Computed values

compound  case  theory  remark  peak electron-impact TICS [Å²]
gaseous Al(CF3)  name: (trifluoromethyl)aluminium  binary-encounter-Bethe (BEB) theory on Hartree-Fock orbitals with an ωB97M-V threshold  this method missed its lab check  7.27